LiTlFeCl5 in C2/c
functional: r²SCAN+U+rVV10
nearest neighbours (Fe–Cl): 2.21 Å
nearest neighbours (Li–Cl): 2.30 Å
nearest neighbours (Tl–Cl): 2.94 Å

Rb2B2S7 in C2/c
functional: r²SCAN+rVV10
nearest neighbours (B–S): 1.90 Å
nearest neighbours (Rb–S): 3.29 Å

NaLiPbCl4 in Imma
functional: r²SCAN+rVV10
nearest neighbours (Li–Cl): 2.40 Å
nearest neighbours (Na–Cl): 2.79 Å
nearest neighbours (Pb–Cl): 2.86 Å

YCu2B2C in I4/mmm
functional: r²SCAN
nearest neighbours (B–C): 1.46 Å
nearest neighbours (Cu–B): 2.19 Å
nearest neighbours (Y–C): 2.50 Å

YPt2Ag in I4/mmm
functional: r²SCAN
nearest neighbours (Pt–Ag): 2.92 Å
nearest neighbours (Y–Pt): 2.92 Å

RaMnPoO6 in P312
functional: r²SCAN
nearest neighbours (Mn–O): 1.91 Å
nearest neighbours (Po–O): 2.05 Å
nearest neighbours (Ra–O): 2.77 Å

La3Ga2 in P4/mbm
functional: r²SCAN
nearest neighbours (Ga–Ga): 2.58 Å
nearest neighbours (La–Ga): 3.20 Å

KInSi2O6 in C2/c
functional: r²SCAN
nearest neighbours (Si–O): 1.59 Å
nearest neighbours (In–O): 2.12 Å
nearest neighbours (K–O): 2.68 Å

C19H18O in C2
functional: r²SCAN+rVV10
nearest neighbours (C–H): 1.08 Å
nearest neighbours (C–O): 1.24 Å
nearest neighbours (C–C): 1.35 Å

Nb3Mn4Al in P4/mmm
functional: r²SCAN
nearest neighbours (Nb–Mn): 2.64 Å
nearest neighbours (Mn–Al): 2.66 Å

Ce6Pd13Cd4 in Im-3m
functional: r²SCAN
nearest neighbours (Pd–Cd): 2.77 Å
nearest neighbours (Ce–Pd): 2.92 Å

CaGa6 in P4/mmm
functional: r²SCAN
nearest neighbours (Ga–Ga): 2.45 Å
nearest neighbours (Ca–Ga): 3.25 Å